Computed values

| formula | case | functional | remark | Zn 2p BE shift vs. mean Zn BE of the defect-free film [eV] |
|---|---|---|---|---|
| a-InGaZnO$_4$ cooled at a rate of 3 × 10¹² K/s | Zn atom (neighbours O at 2.02, 2.04, 2.10 and 2.11 Å; H at 1.76 Å; nearest metal Zn at 2.77 Å; 1.76 Å from the defect) at interstitial H (charge -1; as H on metal; nearest metals Zn at 1.8 Å, In at 2.0 Å, Zn at 2.1 Å, Ga at 3.1 Å and Ga at 3.4 Å) | HSE06 ΔSCF on r2SCAN geometries | not checked against measurements; a learned potential made the glass; usually not the lowest form at this charge; includes a lasting rearrangement of the glass; without the cell's charged background, about 0.2 eV higher per unit of positive charge | -0.06 |